Computed values

DFT (r2SCAN) run on LiZnAl (Imma) finished: magnetic moment = 0.00 μB/atom
r2SCAN+rVV10 run on KPd3IrTe5 (R3m) finished: magnetic moment = 0.00 μB/atom
r2SCAN+rVV10 run on hexagonal lanthanum bromide finished: magnetic moment = 0.00 μB/atom
DFT (r2SCAN) run on Cs₂Sr₂W₃O₁₂ (P2₁3) finished: magnetic moment = 0.00 μB/atom